Calculated properties

Cs2ZnGeS4 in C2
functional: r2SCAN+rVV10
highest zone-centre vibrational wavenumber excluding the longitudinal-optical (LO) shift: 403 cm-1
phonon frequency ω of the strongest Raman-active mode with 120 < ω < 400 cm⁻¹: 366 cm-1
Raman scattering efficiency of the strongest peak in the 120–400 cm⁻¹ range: 425.1 10⁻⁹ per cm and steradian
differential Raman cross-section per unit volume summed over all non-LO lines between 120 and 400 cm⁻¹: 801.7 10⁻⁹ per cm and steradian
area of the most intense Raman band in the 120–400 cm⁻¹ range as a percentage of the full-spectrum area: 46 %

Heusler Rh$_2$MnGe in Fm$\bar{3}$m, no. 225
functional: DFT (r2SCAN)
enthalpy of formation: -0.59 eV/atom

tetragonal YRu$_2$Si$_2$ in I4/mmm, no. 139
functional: DFT (r2SCAN)
highest zone-centre vibrational wavenumber excluding the longitudinal-optical (LO) shift: 400 cm-1
min. optical phonon freq.: 140 cm-1
root-mean-square vibrational frequency: 268 cm-1

CuAu-type LiBi
functional: DFT (r2SCAN)
enthalpy of formation: -0.41 eV/atom

trigonal NaSrBiF$_6$ in P$\bar{3}$, no. 147
functional: DFT (r2SCAN)
enthalpy of formation: -3.27 eV/atom

trigonal NaIrS$_2$ in P$\bar{3}$m1, no. 164
functional: DFT (r2SCAN)
largest principal value of the r2SCAN BTE lattice thermal conductivity tensor at 300 K: 22.01 W/(m·K)
Λ$_{50}$ at 300 K (phonon BTE, r2SCAN): 63.6 nm
direction-averaged phonon thermal conductivity of the isotopically pure crystal at 300 K from the Boltzmann transport equation with r2SCAN: 15.64 W/(m·K)
four-phonon contribution to the total scattering rate of heat-carrying phonons at 300 K (BTE, r2SCAN): 8 %

monoclinic NaNbS$_6$ in Cc, no. 9
functional: DFT (r2SCAN)
net spin moment: 0.00 μ_B/atom

LuAlF6 in P21/c
functional: DFT (r2SCAN)
ρ$_{calc}$: 4.56 g/cm³
energy above the lowest-energy combination of other phases: 29 meV atom⁻¹
atomisation energy per atom: 5.75 eV/atom

monoclinic CrBr$_2$ in C2/m, no. 12
functional: r2SCAN+rVV10
effective mass of electrons: 1.55 mₑ

YIn2 in Imma
functional: DFT (r2SCAN)
enthalpy of formation: -0.56 eV/atom

rhombohedral LiPaN$_2$ in R$\bar{3}$m, no. 166
functional: optB86b-vdW
ρ$_{calc}$: 8.82 g/cm³
energy above the lowest-energy combination of other phases: 35 meV atom⁻¹

tetragonal CaGaN in P4/nmm, no. 129
functional: hybrid DFT (HSE06)
enthalpy of formation: -0.70 eV/atom

monoclinic Sr$_2$GaGeN in P2$_1$/m, no. 11
functional: hybrid DFT (HSE06)
calculated bandgap energy: 0.49 eV

Ag3AuSe2 in I4132
functional: DFT (r2SCAN)
ε$_{inf}$: 13.34

Na2SO4 in C2
functional: r2SCAN, of the electrons alone, at long wavelengths
RI: 1.452
linear birefringence: 0.014
experimental value: Na2SO4 (orthorhombic, Fddd): refractive index 1.484; Na2SO4 (thenardite, Fddd): size of the birefringence 0.015 (single crystal, at 589 nm)

tetragonal Ca$_3$Cu$_2$O$_4$Cl$_2$ in I4/mmm, no. 139
functional: DFT (r2SCAN)
V/N: 14.4 Å³ per atom

sulvanite-type Cu$_3$TaSe$_4$
functional: the Bethe-Salpeter equation (on r2SCAN's bands)
BSE binding energy of the lowest singlet exciton: 0.305 eV
E(first non-dark singlet) − E(S$_1$): 24 meV
ΔE$_{ST}$: 123.6 meV

monoclinic Tl$_4$(IO$_3$)I$_3$ in Cm, no. 8
functional: hybrid DFT (HSE06)
calculated E$_g$^dir: 2.92 eV

monoclinic BiTeO$_3$F in P2$_1$, no. 4
functional: r2SCAN+rVV10
frequency of the softest optical mode at the Brillouin-zone center: 62 cm-1
wavenumber of the highest vibrational mode at the Brillouin zone center with TO–LO splitting: 802 cm-1
minimum eigenvalue of the static dielectric tensor: 17.20

Be4TlAs3 in P4/mmm
functional: DFT (r2SCAN)
V/N: 17.4 Å³ per atom

rhombohedral Pd$_2$Cu$_3$Zn$_4$In in R$\bar{3}$m, no. 166
functional: DFT (r2SCAN)
net spin moment: 0.00 μ_B/atom

trigonal Ti$_2$COF in P3m1, no. 156
functional: r2SCAN+rVV10
enthalpy of formation: -2.34 eV/atom

Th5BBi3 in P63/mcm
functional: r2SCAN+rVV10
enthalpy of formation: -0.67 eV/atom

NaAg2CoF6 in Fm-3m, temperature: 300
functional: PET-OMat, anharmonic (SCPH) (on a structure that the potential relaxed and DFT didn't)
static frequency of the softest supercell mode at 300 K from SCPH with an MLIP: -58 cm-1
static frequency of the softest cell-doubling mode at 300 K (SCPH, machine-learned potential): -58 cm-1
σ^A(300 K) from SCPH using an ML potential: 0.64